r2SCAN-D4//PBE0-D3(BJ) predicts that the gas-phase reaction Cd(OtBu)2 → Cd(OH)(OtBu) + Me2C=CH2 (remark: not checked against measurements) has a one-step enthalpy of the transition state relative to the reactants at 298 K of 225.1 kJ/mol.
ωB97M(2)//PBE0-D3(BJ) predicts that the gas-phase reaction Si(NMe2)3(OiPr) → Si(NMe2)3(OH) + propene (remark: not checked against measurements) has a one-step enthalpy of the transition state relative to the reactants at 298 K of 260.4 kJ/mol.
CCSD(T)//ωB97X-D3(BJ) predicts that the gas-phase abstraction reaction of HfCl4 with SiH3 to give HfCl3 and SiH3Cl (remark: the same calculation in ωB97M-V missed its lab check on activation energies; the saddle lies below the separated products; strong spin-orbit coupling is left out; its basis overbinds saddles with such heavy atoms, so the barrier is probably too low) has a ΔH‡ (298 K, doublet path, vs. separated reactants) of 35.7 kJ/mol.
PBE0-D3(BJ) gives the gas-phase reaction NiCl2 + SiH4 → NiHCl + SiH3Cl (remark: not checked against measurements; the saddle lies below the separated products; oxidative addition wasn't searched) a ΔH^‡ at 298 K for one step, referenced to isolated reactants of 45.5 kJ/mol and an entropic term ΔS‡ of the one-step barrier at 298 K and 1 bar, measured from separated reactants of -107 J/(mol K).